Computed values

## orthorhombic Ag₅BiPd₆ (space group Immm, #71)
r²SCAN results
electric field gradient (EFG) V_zz at bismuth nuclei: -18.8 ×10²¹ V/m²
Bi-site field-gradient asymmetry parameter: 0.28
abs(C_Q) for Bi: 192 MHz
highest ν_NQR(Bi): 31.8 MHz